With PBEsol on HSE06 geometries, we obtain for Sn on Hf's site next to a vacancy of O in monoclinic HfO2 (P21/c) (charge +1, spin 1/2, on the O site with 3 Hf at a mean 2.08 Å, about C1 symmetry, nucleus: O with 3 Hf at 2.12 to 2.23 Å and 1 Sn at 2.27 Å, 2.27 Å from the atom with the most spin) (remark: this charge is never the stable one) an isotropic ¹⁷O hyperfine constant A_iso of -33.9 MHz, an anisotropic ¹⁷O hyperfine coupling constant b (A∥ = a + 2b) of -6.76 MHz, a ¹⁷O nuclear quadrupole coupling e²Qq/h of -2.02 MHz and an atomic spin population (Voronoi partitioning) of 0.055 electrons.

Calculations on tricarbonyl(1,3-cyclohexadiene)ruthenium adsorbed on a full inhibitor layer of ethanol (bound by EtOH → C2H5O* + ½ H2; 5.7 per nm²), less one molecule per cell, on bare Ru(0001) (1.57 nm² cell) with transition-state theory on optB88-vdW//r²SCAN+rVV10 (remark: not checked against measurements; it binds more strongly between the inhibitors; with estimated vibrations) yield an activation energy for molecular desorption from the Arrhenius equation at 250 °C of 0.76 eV, a log10 of the first-order rate constant for molecular desorption in s⁻¹ at 150 °C of 8.9, a log10 of the first-order rate constant for molecular desorption in s⁻¹ at 250 °C of 10.7 and a log10 of the first-order rate constant for molecular desorption in s⁻¹ at 350 °C of 11.9.

Calculations on Mo(CH₃)Cl₄* on Mo(111) with rev-vdW-DF2 (remark: some starts fell apart, so it may be short-lived) yield a shortest Mo_ads–Mo_surf distance of 2.77 Å, a shortest interfacial Cl–Mo bond, adsorbate Cl to surface Mo of 2.37 Å, an internal Mo-C bond length of the adsorbate of 2.25 Å, an internal C-H bond length of the adsorbate of 1.10 Å and a largest Mo-Cl bond length inside the adsorbate of 2.57 Å.

Calculations on H-doped β-Ga₂O₃ (C2/m, 1.11% of O sites substituted, 6.3×10²⁰ cm⁻³) (periodic array of neutral dopants, site beside 3 Ga (1 of them tetrahedral), at the undoped r2SCAN lattice, site symmetry m, no spin-orbit coupling) with LAK on r²SCAN geometries (remark: not checked against measurements; another form is close in energy, and other methods may prefer it) yield an electron–dopant coupling strength (RMS matrix element × cell volume, Δk = 0.56 Å⁻¹, 0.92 eV from the CB edge) of 160 eV Å³.

Calculations on the reaction Ru(PhEt)(Et-chd) → RuC8H12* + C8H10* (Ru(PhEt)(Et-chd) = (1-ethyl-1,4-cyclohexadiene)(ethylbenzene)ruthenium) on OH-terminated amorphous Ta₂O₅ (4.7 OH nm⁻²) (1.27 nm² cell, gas at 10 Pa) with transition-state theory on r²SCAN+rVV10 (remark: this method missed its lab check on sticking probabilities; a by-product's leaving isn't counted; a lower path may exist; crowded by its periodic images; one patch of a glass that a learned potential made; the product can fall back, so it assumes a further step that takes 1 s; the saddle may be that of another motion; the slab has a lower form; with estimated vibrations) yield a log10 of net reaction events per site per second at 150 °C, disregarding competing reactions of -14.2, a log10 of net reaction events per site per second at 250 °C, disregarding competing reactions of -13.2, a log10 of net reaction events per site per second at 350 °C, disregarding competing reactions of -13.6 and a log10 of net reaction events per site per second at 450 °C, disregarding competing reactions of -13.9.

With r²SCAN molecular dynamics, we obtain for the recoil ejection of Si(OH) from the surface of Si(100)-(2×1), with one OH and one H on each dimer, and every OH on the same side of the row (kick along the outward normal to the group Si(OH) as a whole, which has 3 Si-Si bonds to the surface and whose Si lies 2.04 Å below the highest atom, 1.18 nm² cell at 0 K, one trajectory after a recoil of 8.674 eV) a max atomic displacement (slab atoms, at the time of Si(OH) escape) of 1.19 Å.

Calculations on the gas-phase dissociation HfF2(NMe2) → HfF2 + NMe2 with PBE0-D3(BJ)//ωB97X-D3(BJ) (remark: not checked against measurements; the spin-orbit correction may lower a closed shell slightly too much) yield a bond dissociation energy (BDE) at 0 K of 4.02 eV.

Calculations on wurtzite Al0.67Sc0.33N with Zn on 4.17% of the cation sites and Ti on 4.17% of the cation sites (stress-free, one quasi-random Al28Sc16Ti2Zn2N48 cell) with hybrid DFT (HSE06) (remark: this method missed its lab check) yield a theoretical bandgap (counting any defect levels) of 3.69 eV.

Calculations on a Sb-for-C substitution in 4H-SiC (4H polytype, hexagonal (h) C site, neutral, 1 unpaired electron) with HSE06 (partly with r²SCAN force constants) + T-matrix (remark: not checked against measurements; leaves out scattering by the defect's spin or reorientation; from a small supercell, whose images affect the defect strongly) yield a resonance frequency for phonon scattering of 3.6 THz.

Calculations on a single Mg impurity atom in low-density glassy SiO₂ (charge +2, Fermi level at mid-gap, mean over cells' lowest sites) with PBEsol on r²SCAN geometries (remark: not checked against measurements; the glass is a bond-switching model) yield a heat of solution relative to bulk Mg of 0.29 eV and an incorporation energy relative to an isolated Mg atom of -1.42 eV.

With rev-vdW-DF2, we obtain for migration of atomic oxygen into the Al-terminated (001) face of θ-phase CuAl₂ (the most weakly bound atom of an adsorbed layer of 5.5 O atoms/nm² (4 per cell), with the others left on the surface, from its most stable site on the surface to that up to 2.15 Å deep) (remark: not checked against measurements) an overall electronic energy barrier (w/o ZPVE) of 1.74 eV, a ZPE-corrected barrier minus uncorrected barrier of -0.02 eV and a pre-exponential factor k0 of the rate coefficient at 300 °C of 6.8e+12 s⁻¹.

With r²SCAN+rVV10, we obtain for acetone adsorbed on TiN(111), with a full layer of O in the places of the next N, and H on one O in three (coverage 1.08 per nm², intact) (remark: an idealized termination) a net charge of the adsorbed species by Bader partitioning of 0.01 e and an adsorption-induced work function change of -0.29 eV.